We ran ωB97M-V//r2SCAN+rVV10 on the reaction OMe* + HfCl4 → Cl* + HfCl3(OMe) on α-cristobalite SiO2(101) surface with 4.9 OCH3 groups per nm² (1.63 nm² supercell) (remark: not checked against measurements) and found that its final-state energy with products adsorbed, relative to reactants at infinite separation is -0.02 eV, its reaction energy from the separated reactants to the separated products is 0.38 eV and its byproduct desorption energy, E_des is 0.40 eV. When the reaction MoCl5 → MoCl4* + Cl* at a full inhibitor layer of pinacolborane (bound by HBpin + H* → BC6H12O2* + H2; 2.7 per nm²), less one molecule per cell, on amorphous Al2O3 with 7.2 OH/nm² (1.11 nm² supercell) is calculated with rev-vdW-DF2//r2SCAN+rVV10 (remark: not checked against measurements; one patch of a glass that a learned potential made; the slab has a lower form), the final-state energy with products adsorbed, relative to reactants at infinite separation is -0.60 eV. When the reaction Ru(tmm)(CO)3 → Ru(tmm)(CO)2* + CO (Ru(tmm)(CO)3 = tricarbonyl(trimethylenemethane)ruthenium) on amine-functionalized monoclinic HfO2(001) bearing 3.8 bridging NH2 and 3.8 bridging OH groups per square nanometer (1.06 nm² supercell) is calculated with optB88-vdW//r2SCAN+rVV10 (remark: not checked against measurements; the slab has a lower form), the final-state energy with products adsorbed, relative to reactants at infinite separation is 0.44 eV, the reaction energy from the separated reactants to the separated products is 0.79 eV, the net reaction energy with reactants and products at infinite separation and the surface annealed is 0.68 eV and the byproduct desorption energy, E_des is 0.34 eV. We ran rev-vdW-DF2//r2SCAN+rVV10 on the reaction Ru(EtCp)2 → C14H17Ru* + H* (by C-H scission, on the surface's metal atoms; Ru(EtCp)2 = bis(ethylcyclopentadienyl)ruthenium) at a full inhibitor layer of pentanenitrile (bound by BuCN → C5H8N* + ½ H2; 2.8 per nm²), less one molecule per cell, on clean (100) surface of TiN (1.78 nm² supercell) (remark: not checked against measurements; its electronic state is in doubt; other bonds change too) and found that its final-state energy with products adsorbed, relative to reactants at infinite separation is 0.32 eV. When the reaction MoCl5 → MoCl4* + Cl* on hydroxylated hexagonal La2O3(0001), with 10.0 OH per nm² (1.20 nm² cell) is calculated with HSE06-D3(BJ)//r2SCAN+rVV10 (remark: not checked against measurements; other bonds change too; the slab has a lower form; the surface has many forms, and lower ones may exist), the final-state energy with products adsorbed, relative to reactants at infinite separation is -4.92 eV. We ran r2SCAN+rVV10 on the reaction Ru(EtCp)2 → C14H17Ru* + H* (by C-H scission; Ru(EtCp)2 = bis(ethylcyclopentadienyl)ruthenium) at a full inhibitor layer of aniline (bound by aniline → C6H6N* + ½ H2; 2.7 per nm²), less one molecule per cell, on bare W(110) slab (1.48 nm² supercell) (remark: not checked against measurements; a spectator ligand has slipped on or left its metal) and found that its final-state energy with products adsorbed, relative to reactants at infinite separation is -1.21 eV. When the reaction C2H5S* → C2H4 + SH* at a full inhibitor layer of diethyl disulfide (bound by Et2S2 → 2 C2H5S*; 2.7 per nm²) on bare Cu(111) slab (1.48 nm² supercell) is calculated with r2SCAN+rVV10 (remark: this method missed its lab check on layers' densities and losses), the reaction energy ΔE, products fully separated is 1.29 eV. We ran rev-vdW-DF2//r2SCAN+rVV10 on the reaction Si(OH)(OtBu)3 → C12H27O4Si* + H* (by O-H scission; Si(OH)(OtBu)3 = tris(tert-butoxy)(hydroxy)silane) at a full inhibitor layer of aniline (bound by aniline → C6H6N* + ½ H2; 1.9 per nm²), less one molecule per cell, on bare Ru(0001) slab (1.57 nm² supercell) (remark: not checked against measurements; other bonds change too) and found that its final-state energy with products adsorbed, relative to reactants at infinite separation is -1.79 eV. When the reaction Ru(CO)3(tmm·H)* + H2 → RuH(CO)3(tmm·H)* + H* (with that H on an atom that held the fragment) on amorphous MoO3 with 4.1 OH per nm² (a model of molybdenum's native oxide), carrying the product of O-H* + Ru(tmm)(CO)3 → O-Ru(CO)3(tmm·H)* (1.46 nm² cell) is calculated with optB88-vdW//r2SCAN+rVV10 (remark: not checked against measurements; one patch of a glass that a learned potential made; the path was followed in a higher electronic state), the final-state energy with products adsorbed, relative to reactants at infinite separation is 0.86 eV. We ran HSE06-D3(BJ)//r2SCAN+rVV10 on the reaction O-H* + Hf(NMe2)4 → O-Hf(NMe2)3* + HNMe2 (Hf(NMe2)4 = tetrakis(dimethylamido)hafnium) at a full inhibitor layer of 3-hexyne (bound by hexyne + H* → C6H11*; 2.7 per nm²), less one molecule per cell, on amorphous WO3 with 4.1 OH/nm² (model of the native oxide on W) (1.46 nm² supercell) (remark: not checked against measurements; one patch of a glass that a learned potential made; other bonds change too) and found that its final-state energy with products adsorbed, relative to reactants at infinite separation is -0.95 eV and its reaction energy from the separated reactants to the separated products is -0.23 eV. When the reaction Mo(NtBu)2(NMe2)2 → Mo(NtBu)(NMe2)2* + NtBu* (Mo(NtBu)2(NMe2)2 = bis(tert-butylimido)bis(dimethylamido)molybdenum) on bare Co(0001) slab (1.47 nm² supercell) is calculated with rev-vdW-DF2//r2SCAN+rVV10 (remark: not checked against measurements), the reaction energy from the separated reactants to the adsorbed products, with the surface annealed is -3.33 eV. We ran rev-vdW-DF2//r2SCAN+rVV10 on the reaction Hf(OiPr)4 → C12H27HfO4* + H* (by C-H scission, on the surface's metal atoms; Hf(OiPr)4 = tetraisopropoxohafnium) on distorted bare cubic TaN(100) surface (1.54 nm² supercell) (remark: not checked against measurements; a structure isn't fully relaxed; its electronic state is in doubt; the ideal slab's distortion is peculiar to this cell) and found that its final-state energy with products adsorbed, relative to reactants at infinite separation is -4.61 eV. When the reaction Si3H8 → SiH(SiH3)2* + H* (opening one of the surface's Si-Ge bonds) on Si0.5Ge0.5(100)-(2×1), with one H on each dimer atom (1.22 nm² cell) is calculated with HSE06-D3(BJ)//r2SCAN+rVV10 (remark: not checked against measurements; one random arrangement of the alloy), the final-state energy with products adsorbed, relative to reactants at infinite separation is -0.68 eV.